Simulation summary

The (10-10) surface of NaSrP (P-62m) (20.0 Å film) was studied in DFT-PBE, where its ionization energy equals 2.7 eV.

Within DFT (r2SCAN), the (10-10) face of LiSbTe2 (P-3m1, trigonal) (11.1 Å film) is found to have an ionization energy of 5.1 eV.

Within PBE0@PBE, the (11-20) face of AlHfN2F (P-6m2, hexagonal) (8.3 Å film) is found to have an ionization energy of 5.1 eV.

Within rev-vdW-DF2, an atomically thin sheet of Sc2Se2Te (R3m, rhombohedral) (2 layers) (remark: doubtful) is found to have an ionization energy of 5.6 eV.